DFT results

We ran r2SCAN meta-GGA on the (02-27) surface of Fe6Co (R-3m) and found that its surface energy γ is 2.6 J/m^2. When a (102) slab of diphosphorus tetrachloride (P-1) is calculated with r2SCAN+rVV10, the surface energy γ is 0.1 J/m^2. When a (111) slab of NaKSe$_3$ (Cmc2$_1$) is calculated with r2SCAN meta-GGA, the surface energy γ is 0.2 J/m^2. When a (111) slab of Ag$_4$SO$_4$Te (P2$_1$3) is calculated with r2SCAN meta-GGA (remark: may be polar), the surface energy γ is 0.5 J/m^2. When a (30-31) slab of Ni3Sn-type InTi$_3$ is calculated with r2SCAN meta-GGA, the surface energy γ is 1.9 J/m^2. When a (10-11) slab of Fe$_8$TiZr$_3$ (R3m) is calculated with r2SCAN meta-GGA, the surface energy γ is 2.4 J/m^2. When a (001) slab of scheelite-type calcium molybdate is calculated with r2SCAN meta-GGA, the surface energy γ is 0.6 J/m^2. We ran r2SCAN meta-GGA on a (114) slab of HfGa2-type Al$_2$Ti and found that its surface energy γ is 1.8 J/m^2. We ran r2SCAN meta-GGA on a (110) slab of CdMgSi$_2$P$_4$ (I-4) and found that its surface energy γ is 0.9 J/m^2. When the (12-32) surface of Ho2Fe3Al (R-3m) is calculated with r2SCAN meta-GGA, the surface energy γ is 1.7 J/m^2. We ran r2SCAN meta-GGA on a (310) slab of InLa$_4$ (I4/m) and found that its surface energy γ is 0.8 J/m^2. We ran r2SCAN+rVV10 on a (211) slab of SnZnAsP (I2$_1$2$_1$2$_1$) and found that its surface energy γ is 0.9 J/m^2.